Calculated properties

Compound	Space group	Method	Conduction-band effective mass [m_0]
Ca2InNbO6	P21/c	r2SCAN meta-GGA	1.00